Computed values

When an O atom (bonded to 1 Ga and 3 Zn; 3.96 Å from the defect) at an O vacancy holding one H (charge -1; as H on metal; the missing O was bonded to 3 In and 1 Ga; nearest metals In at 1.6 Å, In at 1.8 Å, In at 2.2 Å, Zn at 3.5 Å and Ga at 3.6 Å) in amorphous InGaZnO4 is calculated with LAK on r2SCAN geometries (remark: such values missed their lab check; a learned potential made the glass; metals trap two of the electrons, and in HSE06 such forms are almost never as stable as charge +1), the ¹⁷O QCC (C_Q) is 1.12 MHz.

We ran CCSD(T)//ωB97X-D3(BJ) on gas-phase dissociative attachment (e + CHF2CHF2 → F + CHF2CHF⁻, anion made up of weakly associated fragments) (parent molecule: 1,1,2,2-tetrafluoroethane) (remark: not checked against measurements) and found that its reaction threshold energy from thermochemistry at 0 K is 3.17 eV.

When the I2 stacking fault on (0001) in SiC (P63mc) is calculated with LDA on r2SCAN geometries, the change in electron potential energy across the fault in the direction of the cation face is -0.251 eV.

When an unsupported (0001) nanosheet of 3 cation layers taken from the wurtzite polymorph of ZnO (P6_3mc) ((2×2) cell, OH⁻(ads) on the (+) face, H⁺(ads) on the (−) face, 2 of each per 36 Å²) is calculated with HSE06 on r2SCAN+rVV10 geometries (remark: not checked against measurements), the surface energy per unit area (mean of both faces, relative to the crystal and free H2O at 0 K) is 0.45 J/m² and the excess energy over bulk wurtzite (space group P63mc) and isolated H2O at 0 K is 167.5 meV per cation.

We ran r2SCAN-D4//ωB97X-D3(BJ) on the gas-phase dissociative ionization e⁻ + MoCl4(NCMe)2 → MoCl3(NCMe)2 + Cl⁺ + 2 e⁻ (NCMe: acetonitrile) (remark: not checked against measurements) and found that its reaction threshold energy from thermochemistry at 0 K is 16.11 eV.

When an O atom (bonded to 2 In and 1 Zn; 3.75 Å from the defect) at interstitial H (charge -1; as a hydroxyl; nearest metals Ga at 2.5 Å, In at 2.5 Å, Ga at 2.6 Å, Ga at 3.0 Å and Ga at 3.0 Å) in non-crystalline In–Ga–Zn oxide with [In]:[Ga]:[Zn] = 2:3:1 is calculated with r2SCAN (remark: such values missed their lab check; a learned potential made the glass; it may ionize in a larger cell; metals trap two of the electrons, and in HSE06 such forms are almost never as stable as charge +1), the ¹⁷O QCC (C_Q) is 3.25 MHz and the EFG asymmetry parameter η is 0.45.

When a shorted capacitor of wurtzite Ga0.67Sc0.33N (0001) between Pt(111) electrodes (8 cation planes thick, ordered alloy with zigzag chains of the rarer cation, fcc Pt strained to fit the film, abrupt single-domain model, at the interface that the polarization points away from) is calculated with r2SCAN+rVV10 (remark: not checked against measurements), the height of the first electrode layer above the film's outermost cations is 2.64 Å, the rumpling of the electrode's first atomic plane is 0.39 Å, the Bader charge per unit area of the electrode half nearer the interface is 1.03 e/nm², the mean QTAIM charge of the outermost N atoms in the film is -1.41 e and the maximum height of the film's N atoms above its outermost cation plane is 0.57 Å.

When I interstitial migration in W (Im-3m) (at 1 bar I2, assuming a dilute solution and no compound formation) is calculated with r2SCAN+rVV10 + harmonic transition-state theory on rescaled r2SCAN geometries and vibrations (remark: not checked against measurements; the small cell strains the interstitial, raising its energy; the small cell strains the saddle, raising its energy), the base-10 logarithm of the permeability in atoms per meter per second at 100 °C is -187.3, the base-10 logarithm of the permeability in atoms per meter per second at 400 °C is -96.3 and the base-10 logarithm of the permeability in atoms per meter per second at 800 °C is -54.0.

When the RuO4/monoclinic HfO2(-111) adsorption system, bare surface (adsorbed without dissociation, 0.76/nm²) is calculated with RPBE-D3//r2SCAN+rVV10 (remark: not checked against measurements; the gap nearly closes, so it's sensitive to the cell and method), the Ead (negative values indicate attraction to the surface) is -0.59 eV.

We ran HSE06 on a near-interface Si dangling bond (three Si–C back bonds) in polar-face 4H-SiC/SiO2 after Cl addition (0.8 Å deep in 4H-SiC, interface 1, Si-face (0001) 4H-SiC/SiO2) (remark: one site in one model; the site was built around H, so may be tight; a lower structure may be missing; not checked against measurements) and found that its binding energy of Cl relative to a free Cl atom (positive if bound), charge state 0 before and after binding is 2.85 eV, its chlorine binding energy referenced to the isolated atom (εF = E_VBM of 4H-SiC, positive if favorable) is 1.13 eV, its binding energy with respect to free atomic chlorine for a mid-gap Fermi level in 4H-SiC (positive means favourable) is 2.70 eV and its binding energy with respect to free atomic chlorine for a Fermi level at the 4H-SiC conduction-band edge (positive means favourable) is 2.77 eV.

We ran r2SCAN ΔSCF on an In atom (neighbours O at 2.05, 2.06, 2.14, 2.14 and 2.20 Å; nearest metal In at 3.23 Å; 2.59 Å from the defect) at an O vacancy (charge +2; the missing O was bonded to 3 In; nearest metals In at 2.1 Å, In at 2.2 Å, In at 2.6 Å, In at 2.7 Å and Zn at 3.6 Å) in amorphous In-Ga-Zn oxide (In:Ga:Zn = 3:1:2) (remark: not checked against measurements; a learned potential made the glass; without the cell's charged background, about 0.2 eV higher per unit of positive charge) and found that its In 3d binding energy relative to the average for indium in the defect-free film is 0.46 eV.

We ran r2SCAN with HSE06 band edges on a Ni_Si center in ordered Ge0.25Si0.75 (P-4m2) (chemically ordered alloy, 1c position with a first shell of 4 Si at a mean radius of 2.36 Å) (remark: unreliable, as a larger cell changes the relaxation energy greatly; this method missed its lab check on levels) and found that its average vibrational quantum for hole capture by a center of charge -1 is 31 meV.

When the reactant complex (RC) for the ligand-exchange reaction WOCl4 + AlH(CH3)2 → WH(O)Cl3 + Al(CH3)2Cl in the gas phase (multiplicity = 1) is calculated with PW6B95-D3(BJ)//ωB97X-D3(BJ) (remark: not checked against measurements), the enthalpy relative to the separated reactants at 298 K is -107.6 kJ/mol.

When Mo substituting for Ru in amorphous Ru50Zr50 (averaged over sites) is calculated with PBEsol on r2SCAN geometries (remark: not checked against measurements; a learned potential made the glass), the E_sub (vs. bulk Mo and bulk Ru) is 1.18 eV.

When Cu-site Ni at the energy barrier top for 1/6[11-2] shear on (111) in Cu (Fm-3m) is calculated with r2SCAN, the net atomic charge of Ni from Bader analysis, site nearest the fault plane is -0.08 e, the nearest-neighbor distance of Ni on the site nearest the fault plane is 2.456 Å, the Bader charge of Ni far from the fault is -0.08 e, the nearest-neighbor distance of Ni far from the fault is 2.516 Å and the relaxation volume at a bulk-like site far from the fault plane is -1.3 Å^3.

We ran RPBE on the fcc Cu(111)/N-terminated NaCl-type TiN(111) (15 atomic layers)/fcc Cu(111) stack (lowest layer named first, shared in-plane supercell holding 13:9:13 surface cells, peak strain 1%, angle between close-packed rows across the lower interface 14°, across the upper 14°, metal on both sides oriented alike) (remark: the same calculation in r2SCAN missed its lab check; an idealized interface) and found that its work of adhesion between the TiN and the upper Cu is 0.94 J/m².